{"compound": "amorphous InGaZnO4 (cooled at 3 K/ps)", "system": "O atom (bonded to 1 In, 1 Ga and 1 Zn; 3.99 Å from the defect) at interstitial H (charge -1; as a hydroxyl; nearest metals Ga at 2.2 Å, In at 2.5 Å, Zn at 2.6 Å, Ga at 2.7 Å and Ga at 2.8 Å)", "method": "LAK on r2SCAN geometries", "remark": "such values missed their lab check; a learned potential made the glass; it may ionize in a larger cell; metals trap two of the electrons, and in HSE06 such forms are almost never as stable as charge +1; includes a lasting rearrangement of the glass", "NQCC C_Q for ¹⁷O [MHz]": 4.88}